BeCdGeO4 (I-4) by MACE-MPA-0+D3(BJ) (machine-learned potential) => average volume per atom 12.2 A^3/atom